DFT results

formula, symmetry, system, theory, remark, result, lab value
Ag2SbInSe4, #40, -, MACE-MPA-0 (machine-learned potential), -, lowest optical phonon at the zone centre (negative if imaginary) -28.15 cm⁻¹, -
AlB3N4, Imm2, -, r2SCAN+D3(BJ), -, electron effective mass 0.70 electron masses, -
La2Pd2Ag, #65, -, PBEsol, -, density of states within about 0.2 eV of the Fermi level 0.691 states/eV per atom, -
LaMn2In2B, #123, -, BEEF-vdW, -, calculated band gap 0.00 eV, -
Sc2AlNbO7, #12, ordered C2/m structure with 100% unlike-atom pairs, PBEsol, -, median energy of the optical transitions 7.854 eV; energy relative to the Cm order 8.131 meV/atom, -
Rb3Ag3As2, #166, -, PET-OMat-S (machine-learned potential), -, lowest optical phonon at the zone centre (negative if imaginary) 40.53 cm⁻¹, -
Rh5Co, #164, -, BEEF-vdW, -, density of states within about 0.2 eV of the Fermi level 1.296 states/eV per atom; spin polarisation near the Fermi level -8.20 %; largest spin moment on one atom 1.735 μB, -
HgIn7, #225, -, PBEsol, -, density of states within about 0.2 eV of the Fermi level 0.382 states/eV per atom, -
Au6In, #148, at 5 GPa, PET-MAD-S 1.6 (machine-learned potential), -, volume 17.6 Å³ per atom, -
Te2I (ditellurium iodide), #12, -, HSEsol, -, calculated band gap 0.62 eV, "Te2I (phase not stated): band gap 0.69 eV (single crystal, thermal gap from conductivity, electrical conductivity vs temperature)"
Pd9NiIn2, #123, -, PET-OMat-S (machine-learned potential), -, shear modulus (Hill average) 39.16 GPa; Young's modulus (Hill average) 107.9 GPa; elastic constant C11 172.8 GPa; elastic constant C12 131.7 GPa; elastic constant C13 137.1 GPa; elastic constant C33 171.5 GPa, -
ordered Hg0.5Zn0.5S0.75Te0.25, #160, ε_biax = +0.5% in the (11-20) plane, PBEsol, -, "energy relative to the unstrained cell 0.224 meV/atom; mean in-plane stress, positive in tension 0.405 GPa", -
Fe8GaGe2, #71, -, PBEsol, doubtful: it relaxed to a cell whose proportions differ from the given one's by over 8%, volume 12.1 Å³ per atom, -
Au2CoSn, #216, -, PBEsol, -, volume 16.5 Å³ per atom, -
C6H8N2Te2, #14, at 4.5 GPa, HSE06+D3(BJ), -, calculated band gap 0.00 eV, -
UPdSb2, #129, ε_biax = +1% in the (001) plane, SevenNet-l3i5 (machine-learned potential), -, "energy relative to the unstrained cell 1.351 meV/atom; mean in-plane stress, positive in tension 0.928 GPa", -